{"formula": "gas-phase reaction e + Mo(CF3)Cl5 → Mo(CF3)Cl4⁺ + Cl + 2e with rearrangement of the fragment ion", "xc": "ωB97M-V//ωB97X-D3(BJ)", "remark": "not checked against measurements", "reaction threshold energy from thermochemistry at 0 K [eV]": 9.47}
{"formula": "gaseous Os(OH)3⁺", "case": "cation of: trihydroxoosmium", "xc": "ωB97M-V//ωB97X-D3(BJ)", "spin multiplicity of the ground state": 3}
{"formula": "aqueous cleavage of the B-N bond of B(OH)2-NHBH2 (a cluster model of boron nitride) by HF with H3O⁺", "case": "3 additional explicit water molecules, 1 M preassociated etchant, associative pathway", "xc": "ωB97M-V/SMD//B3LYP-D4", "remark": "this method missed its lab check", "reactant-complex free energy at 25 °C, referenced to the free reactants [kJ/mol]": 22.8, "ΔG_TS1 referenced to the separate reactants (B–F bond making and H transfer, T = 25 °C) [kJ/mol]": 59.5, "Gibbs free energy of the first intermediate (adduct) relative to the separated reactants at 25 °C [kJ/mol]": 39.2, "second-intermediate free energy referenced to the free reactants (adduct, 25 °C) [kJ/mol]": 17.6, "relative Gibbs energy of the third transition state (hydrogen transfer, 25 °C, separated reactants = 0) [kJ/mol]": 52.7, "ΔG(separated reactants → adduct IM3) at 25 °C [kJ/mol]": 32.8}
{"formula": "H2S on fluorinated m-ZrO2(-111), surface F density 18.0 × 10¹⁴ cm⁻²", "case": "0.75 intact molecules per nm²", "xc": "RPA@PBEsol//r²SCAN+rVV10", "remark": "not checked against measurements; the surface is metastable, as it has a lower form; a bond of the surface opens", "adsorption energy E_ads (negative = exothermic) [eV]": -0.57}